According to DFT-PBEsol, Mn2Fe5Pt [Amm2] has a net magnetic moment of 1.95 μB/atom.

At the GFN1-xTB (tight binding) level, Ga₃AlO₆ [R3, no. 146] (+3% (0001) biaxial strain, out-of-plane dimension fixed) shows an energy relative to the unstrained cell of 19.28 meV/atom and a mean in-plane stress, positive in tension of 9.331 GPa.

According to DFT-PBEsol, Ga₃AlN₂As₂ [Cm, no. 8] (using the Ga₃AlN₂P₂ cell parameters) has a mean distance to the nearest neighbour of 2.030 Å and a mean distance from the As site to its 4 nearest neighbours of 2.355 Å.

At the DFT (LDA) level, Sr3Mo2O9 [R-3c] (at 6 GPa) shows a volume of 11.8 Å³/atom.

At the DFT-PBEsol level, MgZn₃O₄ [Pmm2, no. 25] (pressurized to 10 GPa) shows a lattice constant a of 3.174 Å, a lattice constant b of 6.322 Å, a lattice constant c of 4.434 Å, a density of 5.308 g/cm³, a mean distance to the nearest neighbour of 1.929 Å and a shortest distance from Mg to its first shell of neighbours of 1.917 Å.

According to PBE+D3(BJ), TiSSe [P3m1, no. 156] has a density of states within about 0.2 eV of the Fermi level of 0.255 states/eV per atom, a mean Fermi velocity of 3.666 10⁵ m/s, a shear modulus (Hill average) of 31.06 GPa, a Young's modulus (Hill average) of 74.88 GPa, an elastic constant C11 of 125.5 GPa and an elastic constant C12 of 26.62 GPa.

At the PET-OMAD-S (machine-learned potential) level, Cu₄HfS₄ [I4̄2m, no. 121] (remark: without LO-TO splitting) shows a highest zone-center phonon frequency of 422 cm-1.

According to DFT-PBE, thortveitite-type indium digermanate [C2/m, no. 12] (uniaxial [100] strain of -0.8%) has a mean electron effective mass of 0.23 m_e.